PBEsol run on ordered Mg0.5Zn0.5O (#123), -4.5% uniaxial strain along [100], other dimensions held finished: total (electronic + ionic) dielectric constant = 14
PBEsol run on trigonal Li2ZrF6, +1% biaxial strain in the (0001) plane finished: total (electronic + ionic) dielectric constant = 10
PBEsol run on Li2SrSnS4 (#121) finished: total (electronic + ionic) dielectric constant = 11
PBEsol run on ordered BeSe0.25Te0.75 (#115) finished: total (electronic + ionic) dielectric constant = 9
LDA run on KHF2 (#140), +1.5% uniaxial strain along [100], other dimensions held finished: total (electronic + ionic) dielectric constant = 5
PBE run on ordered Na0.25Li0.75H (#47), +1.5% biaxial strain in the (100) plane, other dimensions held finished: total (electronic + ionic) dielectric constant = 46
PBEsol run on LuNbO4 (#141) finished: total (electronic + ionic) dielectric constant = 16 [observed: LuNbO4 (C2/c): static permittivity = 17.4 (ceramic, microwave frequency (GHz))]
PBE run on TiSnO4 (#30) finished: total (electronic + ionic) dielectric constant = 23
PBE run on ordered Mg0.5Cd0.5S0.5Te0.5 (#160), -1% biaxial strain in the (11-20) plane (remark: doubtful) finished: total (electronic + ionic) dielectric constant = 10
PBEsol run on GaAl2N3 (P3m1), +1.5% shear strain between [11-20] and [1-100] finished: total (electronic + ionic) dielectric constant = 9
PBEsol run on Mg3PAs (Pmm2), +2% biaxial strain in the (001) plane (remark: doubtful) finished: total (electronic + ionic) dielectric constant = 14
PBEsol run on alpha-GaN, -1.5% biaxial strain in the (0001) plane finished: total (electronic + ionic) dielectric constant = 10 [observed: unstrained GaN (hexagonal, P63mc): static permittivity = 9 (298 K)]
LDA run on cubic perovskite AgMgF3 finished: total (electronic + ionic) dielectric constant = 23
PBEsol run on zinc-blende CdS, +1.5% biaxial strain in the (110) plane (remark: doubtful) finished: total (electronic + ionic) dielectric constant = 10 [observed: unstrained CdS (P63mc): static permittivity = 9.02 (single crystal, 300 K, component for shear acoustic mode)]
PBEsol run on zinc-blende AlP (F-43m), +2% biaxial strain in the (111) plane finished: total (electronic + ionic) dielectric constant = 11 [observed: unstrained AlP (zincblende, F-43m): static permittivity = 9.8 (298 K)]
PBE+D3(BJ) run on 2H-WSe2, +1.2% biaxial strain in the (0001) plane finished: total (electronic + ionic) dielectric constant = 13 [observed: unstrained WSe2 (P63/mmc): static permittivity = 9 (along c)]